Computed values

Formula & Case & Theory & Minimum H–Cu separation [Å] & H solute Bader net charge [e] & Additional expansion perpendicular to the boundary plane vs. the clean boundary [Å] \\
\hline
H at the Σ5 (210)[001] symmetric tilt grain boundary in fcc Cu & interstitial, 1.17 solute atoms per nm² & r2SCAN & 1.82 & -0.29 & 0.03 \\